First-principles data

Task: estimate the r2SCAN result for Sr2TiNbO6 in P4/mmm.
Answer: minimum optical phonon frequency ω_min at the Γ point (imaginary modes negative) -68.93 cm^-1

Q: What does PBE give for BiFeRu2 in #225?
A: The minimum optical phonon frequency ω_min at the Γ point (imaginary modes negative) is 155.8 cm^-1.